Calculated properties

Crystal	Space group	Case	experiment	Functional	Remark	Result
Ag$_2$CdGeSe$_3$Te	#8	+0.8% biaxial strain in the (010) plane	-	PET-OMat-S (machine-learned potential)	-	elastic strain energy 0.770 meV atom⁻¹; mean in-plane normal stress in the tension-positive convention 0.523 GPa
LaTeF	R-3m	-	-	LC-ωPBE	-	theoretical min. direct gap 6.924 eV
Mg$_2$NiPd	#225	on the lattice of Mg2NiCu	-	DFT-PBEsol	-	net magnetic moment μ 0.00 Bohr magnetons per atom
HfIrCu	Cmcm	-	-	SCAN+rVV10	doubtful: it includes the strain energy of another functional's geometry	E$_f$ -0.73 eV atom⁻¹
H3SI	R3m	-	-	PET-OMAD-S+D3(BJ) (machine-learned potential)	-	cell volume per atom 16.2 Å^3/atom
Pb$_2$Ge$_2$STe$_3$	#160	-	-	DFT-PBEsol	doubtful	direction-averaged hole mass m$_h$ (harmonic mean) 0.103 m_e
chalcopyrite zinc silicon diarsenide	-	-	electronic permittivity 10.308 (in the basal plane), refractive index 3.19 (chalcopyrite, at 10600 nm)	DFT-PBEsol	doubtful	direction-averaged optical dielectric constant 13.00; n$_∞$ (orientational average) 3.605
TaWIr10	C2/m	-	-	r2SCAN-L	-	cell volume per atom 14.9 Å^3/atom